Within r²SCAN, Y8SiSe3S4 (R-3m) is found to have a mean density of states in a window of roughly ±0.4 eV centred on E_F of 0.359 states/eV per atom. A substitutional magnesium atom (site 1 of 2) in Ge-III (1 of 48 replaced) was studied in HSE, where its calculated maximum gap around the Fermi energy equals 0.238 eV and its calculated E_LUMO − E_HOMO equals 0.000 eV. tetragonal TaIrNiZn (I-4m2, no. 119) was studied in PET-OMat-S (machine-learned potential), where its c44 equals 100.5 GPa and its ν (Hill average) equals 0.346. Within rVV10, a sheet of MnS2O6F2 (P-3) (3 layers) is found to have a calculated band gap E_g of 2.6 eV. Within GGA-PBEsol, orthorhombic LaCeCuO4 (Cmcm, no. 63) is found to have a spin polarization near E_F of 48.42 % and a highest spin moment of any atom of 0.444 μ_B. Within r²SCAN, the (11-20) rhombohedral YScSe2 surface (R3m, no. 160) (t_film = 7.6 Å) is found to have a surface energy of 1.0 J/m^2. Within r²SCAN, tetragonal TiNbCN (I41md, no. 109) is found to have a mean density of states in a window of roughly ±0.2 eV centred on E_F of 0.331 states/eV per atom. Ge2SSe (P21/c) was studied in r²SCAN+rVV10, where its E_form equals -0.3 eV per atom. Within HSE, the (100) orthorhombic GdCuO3 surface (Pnma, no. 62) (t_film = 6.2 Å) is found to have a calculated band gap E_g of 1.5 eV. The (0001) surface of Cu2Sn3 (R-3c) (10.5 Å film) was studied in r²SCAN, where its mean density of states in a window of roughly ±0.2 eV centred on E_F equals 0.467 states/eV per atom. Within GGA-PBEsol, UPd2Si2 (Fmmm) is found to have an a-axis length of 5.654 Å, a cell length b of 5.657 Å and a lattice parameter c of 10.24 Å. InGaSe3 (Cc) was studied in SOGGA, where its m_e* equals 0.13 m0. Within r²SCAN, a neutral sulfur-on-gallium antisite (next to 1 Ga, 2 S and 1 Se) in a sheet of ordered GaSe0.5S0.5 (32-atom supercell) is found to have a total magnetic moment per cell of 1 μ_B and a highest spin moment of any atom of 0.426 μ_B. orthorhombic ordered In0.5Ga0.5As (Amm2, no. 38) was studied in GGA-PBEsol, where its mean density of states in a window of roughly ±0.4 eV centred on E_F equals 0.342 states/eV per atom. Within r²SCAN, the (100) monoclinic Pt4Cu3Al surface (C2/m, no. 12) (t_film = 9.9 Å) is found to have a mean nearest-neighbor separation of 2.579 Å, a vertical distance between the film's topmost and bottommost nuclei of 8.087 Å and a shortest nearest-neighbor distance of 2.520 Å. Within GGA-PBEsol, copper on the palladium site (site 2 of 5) in orthorhombic MnPd11 (Immm, no. 71) (1 of 33 replaced) (remark: not the ground state) is found to have a mean density of states in a window of roughly ±0.4 eV centred on E_F of 1.389 states/eV per atom, a spin polarization near E_F of 9.12 %, a total magnetic moment per cell of 14.87 μ_B and a highest spin moment of any atom of 3.891 μ_B.